Simulation summary

According to DFT-PBEsol, the Ti_Si substitutional defect at the (101) twin boundary in C54-type TiSi2 (one antisite atom per 0.80 nm², with a the shortest axis and c the longest) (remark: not checked against measurements) has a segregation energy from a substitutional site in bulk TiSi2 (negative if bound) (most stable site) of -0.64 eV.

According to DFT (r2SCAN), tin at the coincidence-lattice interface of copper (111) with the titanium-terminated (111) face of TiN (on the most strongly compressed Cu site, 0.66 nm²/solute, 4:3 matched surface cells, rotated 30°, TiN strained by -2.4%/-2.4%) (remark: not checked against measurements; an idealized interface, with no sites tried inside the TiN) has a segregation energy from a substitutional site in bulk Cu (negative if bound) of -0.02 eV.

According to HSE06 on r2SCAN geometries, a Ga atom (bonded to 4 O at 1.83 to 1.85 Å) in a-InGaZnO4 (cooling rate 3 K/ps) (defect-free, melt-quenched sample 1) (remark: such values missed their lab check; a learned potential made the glass) has a quadrupole coupling C_Q of ⁷¹Ga of 24.3 MHz.

At the r2SCAN-D4//ωB97X-D3(BJ) level, the gas-phase dissociation CoCp(OH2) → Co(OH2) + Cp (remark: not checked against measurements) shows a bond dissociation energy at 0 K of 3.32 eV.